Computed values

Q: What does SCAN give for CsKNb2N4 (cesium potassium niobium nitride) (space group F-43m, No. 216) (remark: doubtful)?
A: The m_h* (harmonic average over directions) is 0.514 m_e.

Task: estimate the r2SCAN result for HfFe4Zn intermetallic (space group F-43m, No. 216) (remark: doubtful: it includes the strain energy of another functional's geometry).
Answer: formation energy per atom -0.04 eV/atom

Task: estimate the r2SCAN result for Fe2MnPt intermetallic (space group P-6m2, No. 187).
Answer: formation energy per atom -0.04 eV/atom

Q: What does HISS+SOC give for NbIr3 intermetallic (space group P6_3/mmc, No. 194)?
A: The density of states N(E) averaged over approximately E_F ± 0.4 eV is 0.257 states/eV per atom.

Q: What does PET-OMat-S (machine-learned potential) give for VCrSnC (vanadium chromium tin carbide) (space group P-3m1, No. 164)?
A: The G_H is 62.68 GPa, the Young's modulus E in the Hill approximation is 160.6 GPa, the elastic modulus C11 is 209.7 GPa, the elastic modulus C12 is 76.50 GPa, the elastic modulus C13 is 83.41 GPa and the elastic modulus C33 is 195.9 GPa.

Task: estimate the rev-vdW-DF2 result for In2As2TeSSe4 (space group P3m1, No. 156) (1/1 superlattice) (remark: doubtful: the gap is so narrow that the bands may be inverted).
Answer: electron band mass 0.23 m_e

Q: What does rVV10 give for a sheet of BSe (two layers, turned 180°, Se over Se)?
A: The ionization energy is 5.67 eV.

Q: What does r2SCAN give for TaFe4Zn intermetallic (space group F-43m, No. 216) (remark: doubtful)?
A: The orbital magnetic moment of the most magnetic element is 0.054 Bohr magnetons.

Q: What does HSE06 give for perovskite-type rubidium niobate (space group Amm2, No. 38)?
A: The formation energy per atom is -2.57 eV/atom.

Task: estimate the r2SCAN result for TaPd2Ni intermetallic (space group I4/mmm, No. 139).
Answer: formation energy per atom -0.40 eV/atom

Q: What does SevenNet-0 (machine-learned potential) give for La2Ir2Zn intermetallic (space group Immm, No. 71)?
A: The bulk modulus K is 97 GPa.

Task: estimate the HSE06+D3 result for Ge2InGaBi2Se2 (space group P3m1, No. 156) (2/2 superlattice).
Answer: calculated E_gap 0.66 eV

Task: estimate the PBEsol+DMFT result for GaNi4FeMnSi (space group P4/mmm, No. 123) (1/1 superlattice).
Answer: calculated E_gap 0.00 eV

Q: What does PBEsol give for CoIrPt2Cu2 intermetallic (space group Cm, No. 8) (2/2 superlattice)?
A: The magnetic moment is 0.34 Bohr magnetons per atom.

Q: What does r2SCAN give for CuAgO3 (copper silver oxide) (space group C2, No. 5) (1/1 superlattice)?
A: The average nearest-neighbor distance around Ag (CN = 4) is 2.020 angstrom and the average nearest-neighbor distance around Cu (CN = 4) is 1.853 angstrom.

Task: estimate the HSE06 result for ZrNi2Si2 (zirconium nickel silicide) (space group I4/mmm, No. 139).
Answer: calculated E_gap 0.00 eV